First-principles data

When rhombohedral SrBiO<sub>3</sub> (R-3) is calculated with r2SCAN, the average Bader charge of Sr is 1.63 e, the average Bader charge of Bi is 2.26 e and the average Bader charge of O is -1.30 e.
When MgPd6Pt2 (P42/mnm) is calculated with r2SCAN, the average Bader charge of Mg is 1.64 e, the average Bader charge of Pd is -0.11 e and the average Bader charge of Pt is -0.49 e.
We ran r2SCAN on orthorhombic YPd<sub>2</sub>Ga<sub>3</sub> (Cmcm) and found that its average Bader charge of Y is 1.71 e, its average Bader charge of Pd is -0.85 e and its average Bader charge of Ga is 0.00 e.
We ran r2SCAN on rhombohedral Ca<sub>4</sub>MgTa<sub>3</sub>N<sub>8</sub> (R-3m) and found that its average Bader charge of Ca is 1.40 e, its average Bader charge of Mg is 1.72 e, its average Bader charge of Ta is 2.49 e and its average Bader charge of N is -1.85 e.
When tetragonal Ti<sub>2</sub>CrIr<sub>2</sub>CuAl<sub>2</sub> (P-4m2) is calculated with r2SCAN, the average Bader charge of Ti is 1.43 e, the average Bader charge of Cr is 0.23 e, the average Bader charge of Ir is -3.10 e, the average Bader charge of Cu is -0.52 e and the average Bader charge of Al is 1.81 e.
We ran r2SCAN+rVV10 on monoclinic C<sub>6</sub>H<sub>8</sub>ClNO (P2<sub>1</sub>/c) and found that its average Bader charge of C is 0.25 e, its average Bader charge of H is 0.23 e, its average Bader charge of O is -1.19 e, its average Bader charge of N is -1.38 e and its average Bader charge of Cl is -0.77 e.
We ran r2SCAN on Ca2Cu6Sb5 (I4/mmm) and found that its average Bader charge of Ca is 1.45 e, its average Bader charge of Cu is 0.00 e and its average Bader charge of Sb is -0.58 e.
We ran r2SCAN+U on monoclinic Li<sub>4</sub>FePtO<sub>6</sub> (C2) and found that its average Bader charge of Li is 0.90 e, its average Bader charge of Fe is 1.91 e, its average Bader charge of Pt is 1.63 e and its average Bader charge of O is -1.19 e.
We ran r2SCAN on LaIn(AsO4)2 (I-4) and found that its average Bader charge of La is 2.27 e, its average Bader charge of In is 2.10 e, its average Bader charge of As is 2.84 e and its average Bader charge of O is -1.26 e.
When monoclinic PbGa<sub>2</sub>I<sub>2</sub>Br<sub>2</sub> (C2/m) is calculated with r2SCAN+rVV10, the average Bader charge of Pb is 1.06 e, the average Bader charge of Ga is 0.64 e, the average Bader charge of I is -0.54 e and the average Bader charge of Br is -0.63 e.
We ran r2SCAN+rVV10 on C8H6O4 (P-1) and found that its average Bader charge of C is 0.45 e, its average Bader charge of H is 0.19 e and its average Bader charge of O is -1.18 e.
When Rb2MgHgI6 (P1) is calculated with r2SCAN+rVV10, the average Bader charge of Rb is 0.86 e, the average Bader charge of Mg is 1.66 e, the average Bader charge of Hg is 0.46 e and the average Bader charge of I is -0.64 e.
When Y3IrO (Cmcm) is calculated with r2SCAN, the average Bader charge of Y is 1.51 e, the average Bader charge of Ir is -2.90 e and the average Bader charge of O is -1.55 e.
When monoclinic Cu<sub>2</sub>PdTe<sub>2</sub>Se (C2/m) is calculated with r2SCAN, the average Bader charge of Cu is 0.28 e, the average Bader charge of Pd is -0.01 e, the average Bader charge of Te is -0.06 e and the average Bader charge of Se is -0.42 e.
We ran r2SCAN on tetragonal LaPd<sub>2</sub>Au<sub>4</sub> (I4/mmm) and found that its average Bader charge of La is 1.76 e, its average Bader charge of Pd is -0.05 e and its average Bader charge of Au is -0.42 e.
We ran r2SCAN on VWMnCo9 (R3m) and found that its average Bader charge of V is 1.05 e, its average Bader charge of W is 0.63 e, its average Bader charge of Mn is 0.63 e and its average Bader charge of Co is -0.26 e.
We ran r2SCAN on Fr2NaAu2 (C2/c) and found that its average Bader charge of Fr is 0.64 e, its average Bader charge of Na is 0.76 e and its average Bader charge of Au is -1.02 e.
When monoclinic Ba<sub>2</sub>Sr<sub>3</sub>Sn<sub>4</sub> (P2<sub>1</sub>/c) is calculated with r2SCAN, the average Bader charge of Ba is 1.22 e, the average Bader charge of Sr is 1.32 e and the average Bader charge of Sn is -1.60 e.
When hexagonal TiPdP (P-62m) is calculated with r2SCAN, the average Bader charge of Ti is 1.47 e, the average Bader charge of Pd is -0.49 e and the average Bader charge of P is -0.98 e.
We ran r2SCAN+rVV10 on monoclinic ZnN<sub>4</sub>H<sub>8</sub>Te (P2<sub>1</sub>) and found that its average Bader charge of Zn is 0.83 e, its average Bader charge of N is -0.80 e, its average Bader charge of H is 0.40 e and its average Bader charge of Te is -0.87 e.
When cubic MgZrAu<sub>2</sub> (Fm-3m) is calculated with r2SCAN, the average Bader charge of Mg is 1.60 e, the average Bader charge of Zr is 1.73 e and the average Bader charge of Au is -1.67 e.
We ran r2SCAN+rVV10 on tetragonal Sr<sub>2</sub>PdAu<sub>3</sub>Bi<sub>4</sub> (P-4m2) and found that its average Bader charge of Sr is 1.46 e, its average Bader charge of Pd is -0.56 e, its average Bader charge of Au is -0.86 e and its average Bader charge of Bi is 0.06 e.
We ran r2SCAN+U on Bi2MnF8 (C2/m) and found that its average Bader charge of Bi is 2.29 e, its average Bader charge of Mn is 1.69 e and its average Bader charge of F is -0.79 e.
When monoclinic C<sub>6</sub>H<sub>13</sub>O<sub>3</sub>PSe (Cc) is calculated with r2SCAN+rVV10, the average Bader charge of C is 0.09 e, the average Bader charge of H is 0.05 e, the average Bader charge of P is 3.11 e, the average Bader charge of O is -1.41 e and the average Bader charge of Se is -0.08 e.
We ran r2SCAN on CsZn2(BO3)Cl2 (R32, No. 155) and found that its average Bader charge of Cs is 0.88 e, its average Bader charge of Zn is 1.33 e, its average Bader charge of B is 2.42 e, its average Bader charge of O is -1.49 e and its average Bader charge of Cl is -0.74 e.
We ran r2SCAN on monoclinic Sc<sub>2</sub>VCo<sub>2</sub> (C2/c) and found that its average Bader charge of Sc is 1.48 e, its average Bader charge of V is 0.26 e and its average Bader charge of Co is -1.61 e.
When orthorhombic Bi<sub>2</sub>ScIrO<sub>8</sub> (Cmmm) is calculated with r2SCAN, the average Bader charge of Bi is 2.31 e, the average Bader charge of Sc is 2.15 e, the average Bader charge of Ir is 2.03 e and the average Bader charge of O is -1.10 e.
When monoclinic Gd<sub>2</sub>MnCrO<sub>6</sub> (P2<sub>1</sub>/c) is calculated with r2SCAN+U, the average Bader charge of Gd is 2.16 e, the average Bader charge of Mn is 1.82 e, the average Bader charge of Cr is 1.84 e and the average Bader charge of O is -1.33 e.
When tetragonal lanthanum nickel borocarbide (I4/mmm) is calculated with r2SCAN, the average Bader charge of La is 1.65 e, the average Bader charge of Ni is -0.11 e, the average Bader charge of B is 0.47 e and the average Bader charge of C is -2.36 e.
When hexagonal W<sub>2</sub>TeSe<sub>3</sub> (P-6m2) is calculated with r2SCAN+rVV10, the average Bader charge of W is 1.06 e, the average Bader charge of Te is -0.32 e and the average Bader charge of Se is -0.60 e.
We ran r2SCAN on tetragonal Ni<sub>4</sub>Pt (I4/m) and found that its average Bader charge of Ni is 0.17 e and its average Bader charge of Pt is -0.68 e.
We ran r2SCAN on rhombohedral tristrontium tungstate (R-3) and found that its average Bader charge of Sr is 1.61 e, its average Bader charge of W is 3.14 e and its average Bader charge of O is -1.33 e.